First-principles data

According to DFT-r2SCAN, PaCr2B6 (Immm) has an imaginary dielectric function ε_2 (interband only) at 3 eV of 14 and an imaginary dielectric function ε_2 (interband only) at 5 eV of 11.
At the DFT-r2SCAN level, SrY2In2 (P4/mbm) shows a magnetization M of 0.10 Bohr magnetons per atom.